Computed values

formation of the MoBr(CO)2⁺/Br⁻ ion pair in electron collisions with free MoBr2(CO)2 molecules
functional: B2GP-PLYP-D3(BJ)//ωB97X-D3(BJ)
remark: not checked against measurements; a ground state's spin is unsure
thermodynamic threshold (T = 0 K): 8.11 eV

electron-induced loss of a singly charged hydrogen cation from gas-phase MoHF2 leaving neutral MoF2 and 2 free electrons
functional: CCSD(T)//ωB97X-D3(BJ)
remark: not checked against measurements
thermodynamic threshold (T = 0 K): 16.28 eV

gas-phase dissociative ionization e⁻ + AsCl2(NEt2) → AsCl2⁺ + NEt2 + 2 e⁻
functional: PBE0-D3(BJ)//ωB97X-D3(BJ)
remark: not checked against measurements
thermodynamic threshold (T = 0 K): 11.10 eV

the gas-phase dissociative ionization e⁻ + Zn(OH)(acac) → Zn(OH)⁺ + acac + 2 e⁻, acac: acetylacetonato
functional: ωB97M-V//ωB97X-D3(BJ)
remark: not checked against measurements
thermodynamic threshold (T = 0 K): 12.73 eV

the gas-phase dissociative ionization e⁻ + CH2FCl → CH2F⁺ + Cl + 2 e⁻
functional: r²SCAN-D4//ωB97X-D3(BJ)
thermodynamic threshold (T = 0 K): 12.73 eV

gas-phase dissociative ionization e⁻ + AlMe3(PH3) → AlMe3 + PH3⁺ + 2 e⁻
functional: ωB97M-V//ωB97X-D3(BJ)
remark: not checked against measurements
thermodynamic threshold (T = 0 K): 10.21 eV

dissociative attachment of a free electron to IrH2F2 (gas phase, products IrHF2⁻ and H)
functional: PBE0-D3(BJ)//ωB97X-D3(BJ)
remark: not checked against measurements
thermodynamic threshold (T = 0 K): 0.19 eV

electron-induced loss of a singly charged chlorine cation from gas-phase SiCl(OH)3 leaving neutral Si(OH)3 and 2 free electrons
functional: ωB97M-V//ωB97X-D3(BJ)
remark: not checked against measurements
thermodynamic threshold (T = 0 K): 18.14 eV

gas-phase dissociative ionization e⁻ + Ru(EtCp)Et → Ru(EtCp)⁺ + C2H5 + 2 e⁻
functional: ωB97M-V//ωB97X-D3(BJ)
remark: not checked against measurements
thermodynamic threshold (T = 0 K): 8.65 eV

gas-phase dissociative electron attachment e⁻ + IrCp(NMe3) → Ir(NMe3) + Cp⁻
functional: ωB97M-V//ωB97X-D3(BJ)
remark: not checked against measurements
thermodynamic threshold (T = 0 K): 1.67 eV

gas-phase dissociative ionization e⁻ + AcOnBu → CH3CH2CH2CH2OCO⁺ + CH3 + 2 e⁻, parent molecule: butyl acetate
functional: r²SCAN-D4//ωB97X-D3(BJ)
thermodynamic threshold (T = 0 K): 10.59 eV

gas-phase ion-pair formation e⁻ + NHEt → MeCH=NH⁺ + H⁻ + e⁻, parent molecule: ethylaminyl radical
functional: CCSD(T)//ωB97X-D3(BJ)
remark: not checked against measurements
thermodynamic threshold (T = 0 K): 9.87 eV

formation of the ZrCl2Br⁺/Cl⁻ ion pair in electron collisions with free ZrCl3Br molecules
functional: r²SCAN-D4//ωB97X-D3(BJ)
remark: not checked against measurements
thermodynamic threshold (T = 0 K): 9.07 eV

the gas-phase dissociative electron attachment e⁻ + GaH(OH)2 → Ga(OH)2⁻ + H
functional: CCSD(T)//ωB97X-D3(BJ)
remark: not checked against measurements
thermodynamic threshold (T = 0 K): 1.34 eV

gas-phase dissociative ionization e⁻ + HfCpMe → HfMe⁺ + Cp + 2 e⁻
functional: CCSD(T)//ωB97X-D3(BJ)
remark: not checked against measurements
thermodynamic threshold (T = 0 K): 10.82 eV

gas-phase dissociative electron attachment e⁻ + HtBu-amd → (CH3)2CNC(CH3)NHC(CH3)3 + CH3⁻, parent molecule: N,N'-di-tert-butylacetamidine
functional: ωB97M-V//ωB97X-D3(BJ)
remark: not checked against measurements
thermodynamic threshold (T = 0 K): 3.10 eV

electron-impact ion-pair formation from gas-phase WH4 giving rearranged WH3⁺ and H⁻
functional: B2GP-PLYP-D3(BJ)//ωB97X-D3(BJ)
remark: not checked against measurements; a ground state's spin is unsure
thermodynamic threshold (T = 0 K): 10.93 eV

process HI(g) + e⁻ → I(g) + H⁺(g) + 2e⁻
functional: CCSD(T)//ωB97X-D3(BJ)
remark: not checked against measurements
thermodynamic threshold (T = 0 K): 16.56 eV

gas-phase dissociative ionization e⁻ + HfMeF3 → HfMeF2 + F⁺ + 2 e⁻
functional: PBE0-D3(BJ)//ωB97X-D3(BJ)
remark: not checked against measurements
thermodynamic threshold (T = 0 K): 24.38 eV

Cl⁻ production by DEA to gas-phase HfCl2(NH3) with HfCl(NH3) as the neutral fragment
functional: B2GP-PLYP-D3(BJ)//ωB97X-D3(BJ)
remark: not checked against measurements
thermodynamic threshold (T = 0 K): 1.38 eV

the gas-phase dissociative electron attachment e⁻ + RhBr(CO)3 → Rh(CO)3 + Br⁻
functional: ωB97M-V//ωB97X-D3(BJ)
remark: not checked against measurements
thermodynamic threshold (T = 0 K): -0.06 eV

gas-phase ion-pair formation e⁻ + Rh(Me-amd)2 → Rh(Me-amd)⁺ + Me-amd⁻ + e⁻, Me-amd: N,N'-dimethylacetamidinato
functional: B2GP-PLYP-D3(BJ)//ωB97X-D3(BJ)
remark: not checked against measurements
thermodynamic threshold (T = 0 K): 8.67 eV

gas-phase dissociative ionization e⁻ + CoCp(PH3) → CoCp + PH3⁺ + 2 e⁻
functional: r²SCAN-D4//ωB97X-D3(BJ)
remark: not checked against measurements
thermodynamic threshold (T = 0 K): 11.57 eV

gas-phase dissociative electron attachment e⁻ + Ta(NtBu)(NMe2)2 → Ta(NtBu)(NMe2) + NMe2⁻
functional: ωB97M-V//ωB97X-D3(BJ)
remark: not checked against measurements
thermodynamic threshold (T = 0 K): 3.46 eV